Task: estimate the r2SCAN meta-GGA result for LiNbN₂ (I4̄2d).
Answer: energy of formation -1.1 eV per atom